DFT results

| compound | space group | method | remark | result |
|---|---|---|---|---|
| ordered YSb₀.₂As₀.₈ | Immm | GGA-PBEsol | without LO-TO splitting | top optical phonon 226 cm-1 |
| CdAg₂GeS₃Se | Cm | GGA-PBEsol | - | lowest optical phonon at the zone centre (negative if imaginary) 31.37 cm⁻¹ |